Ac2SeS2 in P-3m1
functional: r2SCAN+rVV10
hole effective mass m_h* in the (001) plane: 0.95 m₀
hole effective mass along [001]: 0.46 m₀

Cu2MnSnTe2S2 in No. 5, 119Sn Mössbauer spectrum
functional: r2SCAN
δ_IS (Sn, rel. to CaSnO3 or SnO2): 1.95 mm/s
Sn quadrupole splitting: 0.40 mm/s
electric field gradient V_zz at Sn: -4.58 ×10²¹ V/m²
Sn quadrupolar asymmetry parameter η_Q: 0.52